Relaxed structures from a DFT study of these cases:
- C on O's site with added H near the interface of amorphous SiO2 on amorphous InGaZnO4
- C on O's site near the interface of amorphous SiO2 on amorphous InGaZnO4

They can include metastable forms and reference structures, such as a clean host or a free molecule. Learned potentials proposed many of the starting structures, and made any amorphous part.

A periodic cell (CGa20HIn20O149Si35Zn20, charge +4, net moment 1 μB), relaxed in r2SCAN:
246
Lattice="11 0 0 0 11 0 0 0 26.3236" pbc="T T T"
Si 9.355 10.057 0.107
O 4.748 10.265 0.143
O 7.665 9.963 0.259
O 9.877 0.508 0.435
O 6.796 1.889 0.437
Zn 8.96 2.092 0.361
Zn 0.501 5.804 0.495
O 1.61 7.465 0.484
O 4.713 3.689 0.599
Ga 6.301 0.148 0.729
O 2.162 2.485 0.726
O 2.077 10.364 0.815
In 5.435 5.774 0.878
O 9.596 6.029 0.949
O 6.625 7.475 1.137
O 10.067 9.025 1.167
In 8.627 7.578 1.78
Ga 0.959 8.741 1.808
O 9.231 3.269 1.906
Zn 3.061 3.858 1.923
O 1.173 4.762 2.125
In 1.888 0.977 2.159
O 6.056 10.868 2.523
Zn 4.641 9.424 2.63
Ga 10.812 3.62 2.723
O 4.338 5.425 2.672
O 2.793 8.469 2.797
Zn 7.932 2.496 2.979
O 0.072 7.503 3.054
O 0.719 10.229 3.192
O 3.492 10.976 3.341
O 0.544 2.056 3.359
O 6.168 2.894 3.446
O 3.242 2.597 3.47
O 8.194 8.617 3.534
Zn 3.744 7.025 3.718
Ga 5.566 4.579 3.801
O 7.043 5.683 3.783
Zn 0.92 5.938 3.779
Zn 7.527 10.388 3.767
In 5.04 1.243 4.006
O 8.552 1.04 4.085
Ga 2.28 9.799 4.093
O 5.187 8.298 4.281
O 10.461 4.516 4.383
In 10.604 0.668 4.629
Zn 6.933 7.503 4.699
In 10.004 8.274 4.653
O 2.464 6.18 4.959
Ga 2.528 2.187 5.126
In 8.532 5.014 5.087
O 6.33 10.992 5.301
O 1.621 0.612 5.478
O 4.845 4.659 5.512
O 8.65 6.992 5.712
O 2.66 9.097 5.702
O 9.861 10.028 5.686
O 4.206 1.823 5.931
Zn 5.174 9.427 5.94
O 0.274 7.227 6.048
O 7.47 3.486 6.12
In 7.838 1.298 6.199
Zn 10.838 3.605 6.197
Ga 3.154 4.979 6.246
O 1.825 3.549 6.279
O 9.944 1.867 6.381
Ga 2.017 7.57 6.479
Ga 5.673 3.632 6.849
O 6.323 8.127 6.994
O 9.563 4.88 7.121
In 2.064 10.541 7.275
O 3.267 6.482 7.423
Ga 10.107 6.699 7.367
O 4.287 10.181 7.542
Zn 9.982 9.928 7.58
Ga 4.574 1.014 7.665
O 6.163 1.956 7.665
O 3.858 3.91 7.809
Zn 5.309 6.718 7.848
O 6.358 4.973 8.083
Ga 7.571 8.844 8.112
O 7.899 10.728 8.071
Ga 8.114 4.195 8.169
O 9.316 8.17 8.201
O 1.673 8.638 8.167
O 2.802 1.281 8.339
Ga 2.231 3.033 8.338
O 0.283 0.03 8.39
Zn 10.246 1.697 8.397
O 0.476 6.175 8.696
O 8.445 2.471 8.825
O 0.435 3.261 8.774
Ga 7.123 1.111 9.261
In 2.298 7.054 9.426
O 4.617 7.596 9.522
O 5.231 0.643 9.62
Zn 4.448 4.425 9.561
Ga 10.784 4.774 9.652
O 8.916 5.246 9.657
In 4.688 9.641 9.702
Zn 0.857 9.681 9.912
O 7.321 8.423 9.964
O 2.966 3.157 10.194
Ga 8.215 6.787 10.416
O 2.751 10.159 10.46
O 5.936 3.846 10.641
In 3.065 1.181 10.719
O 3.446 5.724 10.706
O 10.378 10.502 10.877
O 7.602 0.722 11.038
O 1.459 8.101 11.142
C 6.759 4.505 11.299
O 0.568 4.999 11.343
O 6.638 5.862 11.259
Ga 4.834 6.857 11.301
In 8.485 9.767 11.262
O 9.743 2.549 11.601
Zn 2.389 4.272 11.645
O 9.262 7.517 11.695
Ga 10.647 0.978 11.957
O 4.843 8.629 11.986
O 1.405 1.601 12.141
In 7.719 2.575 12.164
O 3.932 0.351 12.439
In 0.272 6.945 12.416
In 2.78 9.262 12.613
Zn 10.697 3.825 12.685
O 5.706 2.465 12.996
O 4.601 6.162 13.16
O 7.658 9.337 13.164
Si 4.929 1.094 13.457
O 2.899 4.319 13.534
O 2.124 7.009 13.535
O 9.925 10.992 13.462
O 10.206 5.488 13.622
Zn 8.678 7.779 13.645
Ga 5.772 9.139 13.606
H 5.333 6.682 13.713
O 10.555 8.376 13.845
O 6.024 0.011 13.915
O 1.403 10.318 13.895
Si 3.15 5.885 13.974
Zn 7.964 0.096 14.212
O 8.291 2.036 14.172
O 10.936 2.652 14.229
In 1.808 1.511 14.25
Si 10.866 9.894 14.264
O 6.278 7.445 14.359
O 4.042 9.218 14.511
O 3.96 1.749 14.616
In 4.875 3.656 14.634
O 6.409 4.891 15.023
Si 9.555 2.537 15.094
Si 9.75 5.444 15.177
O 8.495 6.539 15.228
O 3.592 5.729 15.544
Si 6.842 6.362 15.455
O 9.159 4.02 15.605
O 10.402 10.057 15.814
O 10.959 5.843 16.136
Si 4.042 9.546 16.128
O 1.716 1.771 16.234
O 9.764 1.558 16.35
O 5.42 10.349 16.395
O 7.915 10.804 16.417
O 2.778 10.392 16.635
Si 9.528 0.021 16.774
O 4.352 3.685 16.853
O 6.515 6.846 16.946
O 4.213 8.195 16.981
Si 3.515 5.115 17.078
Si 6.506 0.138 17.25
O 6.163 1.738 17.207
Si 2.356 0.818 17.338
O 1.998 4.878 17.506
Si 0.503 5.535 17.628
Si 4.887 2.484 17.91
Si 5.25 7.318 17.86
O 3.692 1.436 18.053
O 4.361 5.974 18.136
O 0.597 6.986 18.314
O 9.836 10.717 18.304
O 10.529 4.533 18.426
O 1.299 0.583 18.525
O 6.579 10.613 18.765
O 5.873 8.082 19.14
Si 10.851 0.618 19.227
O 10.102 2.047 19.265
O 5.344 3.18 19.278
O 2.642 8.095 19.575
Si 10.342 3.569 19.723
Si 1.202 7.374 19.753
Si 5.952 9.57 19.851
O 4.413 9.922 20.209
O 3.161 3.985 20.404
O 0.224 8.391 20.53
O 0.693 3.517 20.588
Si 4.747 3.866 20.628
O 1.415 6.019 20.59
O 0.046 0.009 20.693
O 9.124 4.116 20.655
O 5.298 5.377 20.825
Si 3.375 8.845 20.82
Si 1.81 4.541 21.078
O 6.768 9.669 21.226
Si 0.635 9.693 21.42
O 2.244 9.66 21.637
O 4.103 7.684 21.708
O 5.066 2.982 21.936
Si 5.035 6.405 22.053
Si 8.87 3.95 22.246
O 6.494 6.941 22.441
O 7.618 2.986 22.522
O 1.946 4.609 22.68
Si 6.842 10.327 22.731
O 6.154 0.791 22.778
O 8.932 7.983 22.825
Si 6.179 2.384 22.947
O 10.257 3.442 22.906
O 10.965 9.642 22.869
O 8.557 5.368 23.027
O 8.435 10.556 23.008
Si 7.878 6.845 23.22
O 4.378 5.532 23.281
Si 9.483 9.399 23.414
O 6.173 9.391 23.85
Si 2.943 5.019 23.87
O 5.818 2.8 24.491
Si 10.635 3.433 24.48
O 2.372 6.319 24.674
O 0.779 2.332 24.784
O 3.018 3.681 24.812
O 7.611 6.897 24.835
O 9.628 9.349 25.013
O 10.945 4.902 25.136
O 2.879 9.065 25.057
O 3.016 0.89 25.165
O 9.158 3.153 25.158
Si 2.274 2.348 25.42
In 8.754 5.229 25.589
In 6.221 8.424 25.604
Si 2.793 7.539 25.654
Si 3.162 10.434 25.907
Si 5.996 3.176 26.054
O 4.348 7.229 26.116
O 6.912 4.524 26.269

A periodic cell (CGa20HIn20O149Si35Zn20, charge +4, net moment 1 μB), relaxed in r2SCAN:
246
Lattice="11 0 0 0 11 0 0 0 26.3236" pbc="T T T"
Si 9.363 10.059 0.066
O 4.776 10.28 0.055
O 7.678 9.988 0.222
O 9.91 0.511 0.331
Zn 8.987 2.085 0.304
O 6.801 1.919 0.401
Zn 0.529 5.818 0.43
O 1.587 7.507 0.474
O 4.708 3.738 0.571
Ga 6.305 0.175 0.657
O 2.184 2.5 0.688
O 2.146 10.401 0.794
In 5.447 5.797 0.934
O 9.637 6.063 0.914
O 6.626 7.509 1.143
O 10.068 9.055 1.158
In 8.648 7.585 1.75
O 9.225 3.334 1.79
Ga 0.917 8.765 1.802
Zn 3.066 3.873 1.894
In 1.937 1.007 2.146
O 1.171 4.791 2.081
O 6.038 10.858 2.44
Zn 4.631 9.409 2.561
Ga 10.786 3.651 2.652
O 4.297 5.419 2.696
Zn 7.878 2.599 2.833
O 2.775 8.448 2.763
O 0.042 7.566 3.127
O 0.755 10.31 3.087
O 6.085 2.894 3.243
O 0.527 2.1 3.258
O 3.229 2.569 3.434
O 3.521 10.927 3.385
O 8.181 8.643 3.468
O 7.053 5.619 3.595
Zn 7.626 10.456 3.563
Zn 0.887 5.945 3.709
Zn 3.649 6.993 3.728
Ga 5.56 4.552 3.808
O 8.621 1.118 3.885
In 5.046 1.254 3.934
Ga 2.26 9.76 4.034
O 5.138 8.265 4.205
O 10.421 4.543 4.33
In 10.652 0.669 4.503
Zn 6.864 7.431 4.453
In 9.883 8.201 4.748
O 2.346 6.205 5.005
O 6.452 0.059 5.127
In 8.479 5.036 5.08
Ga 2.597 2.253 5.15
O 1.616 0.737 5.462
O 4.877 4.7 5.525
O 1.964 9.074 5.635
O 9.81 10.065 5.583
O 8.388 7.005 5.651
Zn 5.497 9.495 5.716
O 7.316 3.458 5.779
O 4.299 1.888 5.923
In 7.89 1.432 5.951
Zn 10.889 3.606 6.061
O 9.978 1.862 6.306
O 1.877 3.601 6.301
Ga 3.223 5.09 6.294
O 10.972 7.12 6.252
Ga 1.725 7.519 6.51
Ga 5.706 3.529 6.833
O 9.467 4.719 7.102
O 6.254 8.262 7.083
O 4.136 10.061 7.062
In 2.011 10.544 7.195
O 3.147 6.662 7.409
Zn 9.864 10.282 7.435
Ga 4.695 0.787 7.544
O 6.331 1.754 7.484
Ga 10.03 6.442 7.653
O 3.921 4.035 7.809
Zn 4.505 8.064 7.772
O 1.556 8.66 8.232
O 8.091 10.476 8.154
O 2.95 1.211 8.334
Zn 10.412 1.745 8.334
Ga 2.461 3.006 8.327
O 0.313 0.036 8.371
Ga 8.249 4.006 8.415
O 6.457 4.401 8.394
Ga 7.441 8.728 8.352
O 8.834 7.468 8.671
O 8.594 2.246 8.819
O 0.535 6.029 8.761
O 0.7 3.104 8.919
Ga 7.256 0.921 9.13
O 5.438 0.349 9.266
In 2.233 7.097 9.477
Zn 4.767 4.454 9.551
O 9.226 4.958 9.732
O 4.325 7.933 9.71
Ga 0.029 4.579 9.78
Zn 0.865 9.666 9.913
O 3.289 3.122 10.225
O 6.993 8.75 10.182
Ga 8.443 6.632 10.337
In 4.986 9.806 10.484
O 3.374 5.716 10.606
In 2.898 1.157 10.676
O 2.678 10.125 10.71
O 10.37 10.457 10.87
O 7.535 0.64 11.015
O 5.854 5.428 11.083
O 1.364 8.03 11.21
C 7.139 5.438 11.267
Ga 4.638 6.89 11.306
In 8.492 9.712 11.343
O 0.697 4.886 11.48
O 9.776 2.462 11.642
Zn 2.571 4.236 11.639
O 9.282 7.559 11.683
O 7.684 4.542 11.931
O 4.426 0.462 11.966
Ga 10.675 0.891 11.968
O 1.417 1.55 12.192
In 7.779 2.38 12.189
O 4.779 8.582 12.213
In 0.216 6.858 12.46
Zn 10.696 3.761 12.736
In 2.612 9.076 12.728
O 5.827 2.559 12.973
O 4.505 6.209 13.218
Si 5.045 1.144 13.268
O 7.63 9.303 13.282
O 9.914 10.927 13.471
O 2.894 4.32 13.59
O 10.159 5.436 13.649
O 2.052 7.007 13.623
Zn 8.659 7.733 13.666
H 5.247 6.711 13.765
Ga 5.744 9.145 13.786
O 6.018 0.049 13.936
O 10.536 8.324 13.908
O 1.372 10.286 13.99
Si 3.099 5.887 14.052
O 8.312 1.963 14.236
Zn 7.963 0.035 14.306
In 1.776 1.479 14.304
O 3.913 1.722 14.306
O 10.937 2.619 14.295
Si 10.828 9.845 14.319
O 6.21 7.427 14.453
In 4.838 3.642 14.599
O 3.981 9.267 14.593
O 6.34 4.87 15.108
Si 9.554 2.501 15.154
Si 9.712 5.409 15.206
O 8.45 6.497 15.25
Si 6.799 6.333 15.52
O 3.526 5.766 15.614
O 9.136 3.983 15.651
O 10.353 10.025 15.863
O 10.937 5.825 16.141
Si 4.012 9.565 16.212
O 1.855 1.836 16.265
O 9.798 1.536 16.416
O 5.406 10.365 16.418
O 7.904 10.81 16.469
Si 9.518 0.006 16.838
O 2.76 10.405 16.752
O 4.313 3.667 16.852
O 6.513 6.827 17.017
O 4.218 8.206 17.041
Si 3.487 5.103 17.117
O 6.155 1.751 17.224
Si 6.489 0.152 17.285
Si 2.375 0.86 17.41
O 1.97 4.865 17.553
Si 0.483 5.542 17.639
Si 4.889 2.507 17.934
Si 5.24 7.304 17.916
O 3.715 1.442 18.144
O 4.342 5.96 18.171
O 0.589 7.005 18.299
O 10.491 4.552 18.428
O 9.831 10.714 18.367
O 1.262 0.678 18.548
O 6.564 10.618 18.791
O 5.863 8.078 19.191
Si 10.825 0.659 19.272
O 10.047 2.072 19.309
O 5.359 3.233 19.278
O 2.638 8.117 19.575
Si 10.317 3.6 19.734
Si 1.193 7.4 19.739
Si 5.945 9.575 19.881
O 4.407 9.937 20.23
O 3.157 4.007 20.405
O 0.218 8.429 20.506
O 0.687 3.544 20.57
Si 4.743 3.891 20.634
O 1.399 6.043 20.573
O 0.053 0.048 20.731
O 9.108 4.174 20.656
O 5.293 5.399 20.837
Si 3.366 8.858 20.83
Si 1.802 4.569 21.069
O 6.773 9.693 21.243
Si 0.631 9.711 21.425
O 2.237 9.673 21.646
O 4.088 7.696 21.717
O 5.06 2.987 21.928
Si 5.027 6.424 22.065
Si 8.859 3.97 22.243
O 6.486 6.959 22.448
O 7.615 2.99 22.492
O 1.935 4.656 22.67
O 6.158 0.807 22.811
O 8.925 7.979 22.798
Si 6.844 10.341 22.751
Si 6.178 2.404 22.944
O 10.258 3.457 22.871
O 10.961 9.632 22.871
O 8.537 5.372 23.045
O 8.438 10.556 23.034
Si 7.868 6.855 23.227
O 4.372 5.554 23.288
Si 9.48 9.382 23.409
O 6.167 9.392 23.846
Si 2.935 5.039 23.869
Si 10.636 3.443 24.446
O 5.826 2.857 24.476
O 2.371 6.325 24.7
O 0.778 2.342 24.754
O 3.017 3.686 24.776
O 7.614 6.917 24.84
O 2.883 9.072 25.028
O 9.633 9.288 25.004
O 3.023 0.905 25.105
O 9.152 3.167 25.11
O 10.948 4.909 25.101
Si 2.277 2.355 25.385
In 8.759 5.232 25.587
In 6.206 8.431 25.604
Si 2.792 7.564 25.663
Si 3.181 10.455 25.856
Si 5.998 3.221 26.043
O 4.336 7.251 26.155
O 6.919 4.558 26.283

A periodic cell (CGa20HIn20O149Si35Zn20, charge +4, net moment 1 μB), relaxed in r2SCAN:
246
Lattice="11 0 0 0 11 0 0 0 26.3236" pbc="T T T"
Si 9.344 10.072 0.141
O 4.752 10.262 0.129
O 7.652 9.955 0.247
O 6.763 1.889 0.374
O 9.819 0.527 0.524
Zn 8.903 2.128 0.462
Zn 0.477 5.799 0.541
O 1.597 7.465 0.495
O 4.686 3.725 0.557
Ga 6.304 0.159 0.714
O 2.183 2.49 0.722
O 2.091 10.377 0.796
In 5.431 5.783 0.872
O 9.568 6.017 0.984
O 6.613 7.489 1.165
O 10.042 9.016 1.196
In 8.606 7.575 1.824
Ga 0.972 8.736 1.832
Zn 3.08 3.855 1.925
O 9.18 3.208 2.072
In 1.911 0.98 2.151
O 1.143 4.728 2.162
O 6.081 10.849 2.505
Zn 4.638 9.416 2.599
O 4.37 5.413 2.679
Ga 10.787 3.598 2.805
O 2.788 8.47 2.805
O 0.103 7.469 3.073
O 0.776 10.254 3.133
Zn 7.943 2.402 3.221
O 6.119 2.872 3.24
O 3.522 10.97 3.323
O 0.583 2.05 3.408
O 3.252 2.601 3.476
Zn 3.753 7.017 3.703
O 8.218 8.54 3.657
Ga 5.611 4.54 3.79
Zn 0.942 5.891 3.803
Zn 7.454 10.29 3.801
O 7.075 5.664 3.894
In 5.059 1.247 3.983
Ga 2.297 9.82 4.117
O 8.598 0.854 4.185
O 5.198 8.289 4.229
O 10.443 4.484 4.479
In 10.674 0.584 4.598
In 10.035 8.113 4.715
Zn 6.896 7.443 4.8
O 2.493 6.156 4.953
Ga 2.567 2.185 5.136
In 8.49 4.92 5.247
O 6.258 10.966 5.284
O 1.746 0.565 5.455
O 4.874 4.66 5.502
O 2.722 9.029 5.694
O 10.569 9.803 5.687
O 7.335 3.24 5.757
O 4.27 1.885 5.936
O 8.7 6.923 5.867
Zn 5.098 9.389 5.902
O 0.278 7.004 6.122
Zn 10.846 3.521 6.237
Ga 3.197 4.951 6.24
In 7.853 1.212 6.285
O 1.876 3.536 6.321
O 10.047 1.732 6.383
Ga 1.995 7.523 6.474
Ga 5.724 3.562 6.779
O 6.255 7.986 6.878
O 9.466 4.681 7.252
In 2.091 10.465 7.265
O 3.254 6.426 7.421
Ga 10.059 6.497 7.405
Zn 10.017 10.162 7.435
O 8.154 10.408 7.51
Ga 4.562 0.998 7.642
O 4.338 10.163 7.567
O 6.187 1.889 7.673
O 4 3.904 7.88
Zn 5.272 6.62 7.861
O 6.495 4.922 7.977
Ga 7.508 8.753 7.977
O 1.657 8.571 8.139
O 2.789 1.265 8.286
Zn 10.349 1.67 8.42
Ga 2.374 3.054 8.352
O 0.364 10.98 8.446
O 8.931 7.579 8.524
Ga 8.079 4.076 8.602
O 8.499 2.258 8.655
O 0.571 3.183 8.837
O 0.472 6.118 8.759
In 2.363 7.007 9.398
Ga 6.832 1.58 9.501
O 4.553 7.63 9.477
O 5.08 0.752 9.662
Zn 4.831 4.073 9.742
Ga 10.928 4.665 9.72
In 4.856 9.673 9.742
O 6.983 9.019 9.762
O 9.081 5.002 9.921
Zn 0.849 9.656 9.937
O 3.096 3.119 10.229
O 6.591 3.343 10.226
Ga 8.539 6.775 10.155
O 2.77 10.108 10.464
O 3.657 5.61 10.633
In 3.005 1.132 10.67
O 10.311 10.543 10.84
O 7.507 0.761 11.045
O 1.462 8.055 11.088
In 8.375 9.848 11.135
C 6.796 6.124 11.312
Ga 4.824 6.937 11.258
O 0.691 4.992 11.396
O 9.645 2.627 11.576
Zn 2.533 4.302 11.636
O 9.246 7.671 11.558
Ga 10.553 1.033 11.912
O 4.816 8.718 11.955
O 1.322 1.621 12.077
In 7.59 2.62 12.073
O 7.112 5.35 12.139
In 0.256 6.986 12.395
O 3.838 0.437 12.471
In 2.763 9.302 12.592
Zn 10.681 3.868 12.655
O 5.617 2.6 12.919
O 7.609 9.415 13.078
O 4.537 6.301 13.173
O 9.883 0.067 13.444
Si 4.877 1.205 13.424
O 2.072 7.106 13.548
O 2.895 4.416 13.553
O 10.165 5.562 13.568
Zn 8.628 7.87 13.57
Ga 5.745 9.239 13.575
H 5.269 6.808 13.718
O 5.992 0.126 13.85
O 10.497 8.436 13.782
O 1.36 10.349 13.846
Si 3.11 5.991 13.992
Zn 7.933 0.179 14.14
O 8.228 2.133 14.093
In 1.774 1.542 14.18
O 10.895 2.704 14.181
Si 10.819 9.948 14.221
O 6.267 7.556 14.346
O 4.021 9.279 14.484
O 3.936 1.855 14.602
In 4.829 3.763 14.623
Si 9.499 2.605 15.027
O 6.359 4.992 15.022
Si 9.716 5.517 15.132
O 8.47 6.621 15.176
Si 6.819 6.459 15.435
O 9.115 4.091 15.54
O 3.539 5.84 15.561
O 10.361 10.106 15.773
O 10.923 5.882 16.111
Si 4.02 9.609 16.102
O 1.662 1.797 16.162
O 9.7 1.619 16.279
O 5.387 10.435 16.342
O 7.874 10.86 16.379
O 2.744 10.441 16.602
Si 9.488 0.083 16.725
O 4.32 3.767 16.834
O 6.508 6.931 16.933
O 4.208 8.272 16.971
Si 3.483 5.194 17.08
Si 6.473 0.203 17.22
O 6.134 1.804 17.179
Si 2.316 0.874 17.285
O 1.967 4.936 17.502
Si 0.465 5.584 17.611
Si 4.853 2.549 17.875
Si 5.239 7.387 17.851
O 3.65 1.507 17.991
O 4.345 6.048 18.128
O 0.564 7.038 18.29
O 9.804 10.788 18.255
O 10.499 4.585 18.423
O 1.264 0.656 18.48
O 6.532 10.669 18.733
O 5.862 8.139 19.136
Si 10.821 0.673 19.192
O 5.31 3.231 19.248
O 10.069 2.101 19.252
O 2.618 8.127 19.564
Si 10.323 3.617 19.724
Si 1.173 7.413 19.734
Si 5.928 9.629 19.841
O 4.385 9.963 20.201
O 3.145 4.037 20.396
O 0.194 8.427 20.513
O 0.027 0.043 20.648
O 0.678 3.549 20.58
Si 4.731 3.908 20.61
O 1.378 6.051 20.562
O 9.125 4.166 20.68
O 5.291 5.415 20.813
Si 3.353 8.878 20.809
Si 1.789 4.583 21.067
O 6.749 9.732 21.213
Si 0.606 9.733 21.395
O 2.216 9.69 21.62
O 4.094 7.719 21.693
O 5.062 3.007 21.902
Si 5.024 6.438 22.045
Si 8.863 3.979 22.27
O 6.487 6.963 22.444
O 7.608 3.013 22.518
O 1.922 4.659 22.667
Si 6.819 10.357 22.737
O 6.132 0.823 22.794
O 10.937 9.695 22.843
Si 6.162 2.419 22.933
O 8.924 8.014 22.866
O 10.233 3.454 22.95
O 8.409 10.582 23.027
O 8.546 5.394 23.061
Si 7.862 6.875 23.241
O 4.359 5.559 23.263
Si 9.474 9.442 23.433
O 6.152 9.403 23.842
Si 2.929 5.035 23.86
O 5.79 2.866 24.462
Si 10.619 3.432 24.526
O 2.367 6.323 24.687
O 0.769 2.33 24.806
O 3 3.683 24.777
O 7.587 6.921 24.855
O 2.872 9.064 25.049
O 9.667 9.419 25.029
O 3.024 0.898 25.146
O 9.159 3.154 25.231
O 10.937 4.908 25.168
Si 2.277 2.352 25.413
In 8.744 5.248 25.595
In 6.203 8.448 25.614
Si 2.782 7.546 25.662
Si 3.165 10.44 25.888
Si 5.978 3.197 26.034
O 4.338 7.247 26.133
O 6.908 4.533 26.275

A periodic cell (CGa20HIn20O149Si35Zn20, charge +3), relaxed in r2SCAN:
246
Lattice="11 0 0 0 11 0 0 0 26.3236" pbc="T T T"
Si 9.333 10.06 0.145
O 4.764 10.26 0.1
O 7.642 9.941 0.254
O 6.752 1.877 0.381
O 9.801 0.518 0.518
Zn 8.883 2.121 0.505
O 1.584 7.464 0.514
O 4.677 3.713 0.557
Zn 0.464 5.793 0.567
Ga 6.298 0.148 0.731
O 2.184 2.486 0.736
O 2.115 10.387 0.816
In 5.418 5.769 0.879
O 9.552 6.013 0.993
O 6.601 7.473 1.171
O 10.032 9.005 1.198
In 8.593 7.568 1.841
Zn 3.064 3.851 1.948
Ga 0.962 8.719 1.871
O 9.147 3.207 2.105
In 1.925 0.978 2.18
O 1.126 4.72 2.178
O 6.066 10.824 2.515
O 4.353 5.399 2.684
Zn 4.628 9.393 2.655
Ga 10.768 3.587 2.821
O 2.766 8.455 2.841
O 0.075 7.452 3.091
O 0.772 10.245 3.14
O 6.087 2.856 3.222
Zn 7.922 2.411 3.284
O 0.551 2.03 3.399
O 3.522 10.943 3.359
O 3.217 2.565 3.477
Zn 3.73 6.996 3.733
O 8.201 8.532 3.665
Ga 5.603 4.527 3.793
Zn 0.916 5.875 3.837
Zn 7.444 10.28 3.822
O 7.067 5.649 3.89
In 5.053 1.231 4.004
O 8.587 0.841 4.2
Ga 2.275 9.819 4.16
O 5.182 8.261 4.258
O 10.435 4.476 4.489
In 10.664 0.574 4.612
In 10.01 8.097 4.741
Zn 6.881 7.422 4.828
O 2.471 6.139 4.976
Ga 2.562 2.169 5.163
In 8.481 4.918 5.262
O 6.248 10.949 5.297
O 1.741 0.543 5.466
O 4.859 4.64 5.495
O 7.324 3.219 5.715
O 2.703 9.01 5.727
O 10.585 9.785 5.686
O 4.263 1.869 5.939
O 8.66 6.925 5.873
Zn 5.09 9.372 5.935
O 0.249 6.987 6.146
In 7.857 1.203 6.31
O 1.871 3.528 6.324
Zn 10.846 3.514 6.264
Ga 3.199 4.948 6.27
O 10.048 1.721 6.389
Ga 1.968 7.507 6.507
Ga 5.73 3.571 6.784
O 6.226 7.963 6.906
O 9.456 4.667 7.232
In 2.095 10.447 7.307
O 3.246 6.432 7.439
Zn 10.038 10.133 7.445
Ga 10.059 6.466 7.459
O 8.174 10.36 7.459
O 4.336 10.161 7.586
Ga 4.558 0.997 7.658
O 6.184 1.895 7.666
O 4 3.902 7.878
O 6.505 4.925 7.955
Zn 5.236 6.641 7.95
Ga 7.525 8.715 7.963
O 1.611 8.556 8.169
O 2.781 1.262 8.278
Zn 10.345 1.65 8.437
Ga 2.376 3.049 8.37
O 8.908 7.525 8.543
O 0.36 10.966 8.466
O 8.489 2.251 8.634
Ga 8.074 4.078 8.62
O 0.566 3.165 8.829
O 0.491 6.07 8.759
In 2.317 7.005 9.433
Ga 6.822 1.609 9.502
O 4.503 7.66 9.551
O 5.073 0.782 9.656
Ga 10.931 4.632 9.748
O 7.014 9.009 9.736
Zn 4.814 4.119 9.774
In 4.916 9.693 9.788
O 9.114 4.994 9.88
Zn 0.854 9.656 10.016
O 3.087 3.111 10.223
O 6.604 3.386 10.233
Ga 8.435 6.752 10.194
O 2.761 10.118 10.473
O 3.597 5.604 10.568
In 3.007 1.137 10.693
O 10.328 10.573 10.863
O 7.51 0.75 11.004
In 8.404 9.831 11.12
O 1.476 8.037 11.208
O 0.648 4.965 11.426
Ga 4.528 7.055 11.402
C 7.14 5.845 11.456
O 9.239 7.699 11.535
O 9.643 2.632 11.593
Zn 2.5 4.322 11.615
Ga 10.569 1.056 11.944
O 6.003 5.951 11.908
O 4.942 8.906 11.877
H 7.782 5.141 12.038
O 1.337 1.633 12.11
In 7.596 2.555 12.094
In 0.142 6.971 12.449
O 3.846 0.463 12.485
In 2.846 9.336 12.607
Zn 10.604 3.924 12.718
O 5.639 2.583 12.91
O 3.601 7.1 13.033
O 7.658 9.541 13.054
O 3.197 4.492 13.407
O 9.943 0.135 13.494
Si 4.881 1.218 13.456
O 9.803 5.541 13.535
Zn 8.525 7.911 13.636
Ga 5.764 9.272 13.555
O 10.411 8.474 13.79
O 5.986 0.153 13.925
O 1.377 10.314 13.869
Si 2.861 6.011 13.997
O 1.338 6.359 14.004
O 8.232 2.122 14.117
Zn 7.947 0.187 14.154
In 1.763 1.536 14.204
O 10.886 2.759 14.224
O 6.401 7.675 14.244
Si 10.821 9.955 14.238
O 4.029 9.392 14.491
O 3.928 1.895 14.608
In 4.84 3.814 14.579
O 6.367 5.064 14.809
Si 9.488 2.615 15.063
Si 9.565 5.511 15.156
Si 6.728 6.527 15.334
O 8.396 6.659 15.318
O 3.554 5.833 15.499
O 9.028 4.063 15.606
O 10.374 10.11 15.798
O 10.773 5.865 16.14
Si 3.984 9.67 16.104
O 1.65 1.88 16.174
O 9.708 1.615 16.305
O 5.375 10.419 16.428
O 7.874 10.862 16.415
O 2.724 10.535 16.59
Si 9.491 0.08 16.742
O 4.349 3.809 16.817
O 6.29 6.916 16.826
Si 3.434 5.204 17.014
O 4.051 8.317 16.966
O 6.133 1.814 17.192
Si 6.476 0.214 17.25
Si 2.301 0.953 17.294
O 1.912 4.895 17.396
Si 0.422 5.561 17.576
Si 5.097 7.413 17.803
Si 4.858 2.591 17.861
O 3.635 1.575 18.005
O 4.202 6.081 18.122
O 0.591 7.005 18.276
O 9.81 10.786 18.274
O 1.253 0.725 18.492
O 10.495 4.576 18.458
O 6.542 10.698 18.775
O 5.79 8.162 19.066
Si 10.813 0.682 19.207
O 5.321 3.261 19.242
O 10.035 2.096 19.303
O 2.621 8.13 19.573
Si 1.185 7.391 19.718
Si 10.308 3.615 19.751
Si 5.904 9.624 19.824
O 4.37 9.976 20.218
O 3.132 3.989 20.415
O 0.198 8.402 20.5
O 0.66 3.541 20.614
Si 4.723 3.904 20.607
O 1.403 6.039 20.561
O 0.033 0.025 20.65
O 9.114 4.17 20.715
O 5.247 5.423 20.815
Si 3.347 8.88 20.82
Si 1.786 4.568 21.076
O 6.724 9.677 21.206
Si 0.597 9.707 21.389
O 2.203 9.676 21.636
O 4.092 7.729 21.71
O 5.078 3.005 21.897
Si 5.007 6.437 22.055
Si 8.858 3.962 22.299
O 6.48 6.934 22.448
O 7.614 2.98 22.545
O 1.913 4.662 22.678
Si 6.802 10.324 22.72
O 6.121 0.796 22.772
O 10.92 9.662 22.835
Si 6.158 2.392 22.933
O 8.915 7.984 22.877
O 10.227 3.441 22.981
O 8.395 10.552 23.004
O 8.528 5.37 23.103
O 4.347 5.562 23.28
Si 7.845 6.856 23.261
Si 9.459 9.419 23.43
O 6.147 9.377 23.837
Si 2.914 5.039 23.873
O 5.776 2.829 24.463
Si 10.614 3.421 24.556
O 2.351 6.327 24.699
O 0.766 2.321 24.827
O 2.988 3.686 24.789
O 7.568 6.917 24.871
O 9.651 9.414 25.026
O 2.858 9.064 25.064
O 3.024 0.901 25.151
O 10.934 4.9 25.189
O 9.159 3.142 25.268
Si 2.276 2.351 25.43
In 8.733 5.239 25.607
In 6.184 8.447 25.627
Si 2.766 7.547 25.68
Si 3.169 10.443 25.896
Si 5.965 3.18 26.033
O 4.321 7.241 26.147
O 6.891 4.521 26.262
